Calculated properties

## Ti2MoCo2Si3 in Cmcm
PBEsol results
remark: doubtful: it includes the strain energy of another functional's geometry
excess enthalpy over a mechanical mixture of Cmcm Ti3Co2Si3 and Cmcm Mo3Co2Si3: -55.98 meV/atom